Computed values

crystal & system & functional & remark & result \\
\hline
reaction Rh(cod)(Cp)* → Rh(cyclo[CH2CH2CHCHCH2CHCHCH])(Cp)* + H* on Rh(111) precovered with 3.8 NH per nm² & 1.57 nm² cell, cod: 1,5-cyclooctadiene & optB88-vdW//rev-vdW-DF2 & the same calculation in rev-vdW-DF2 missed its lab check on clean surfaces' barriers; it binds differently on the clean surface & ΔΔE_TS (covered − clean, each vs. gas phase) 0.31 eV \\
the gas-phase reaction [LiEt]2 → 2 LiEt & - & CCSD(T)//PBE0-D3(BJ) & - & ΔH$_{diss}$(298 K) 193.2 kJ/mol \\